Calculated properties

| crystal | symmetry | case | method | density of states within about 0.4 eV of the Fermi energy [states/eV per atom] |
|---|---|---|---|---|
| Ge3C | P2/m | P substituting for C, 25% P | WC | 0.225 |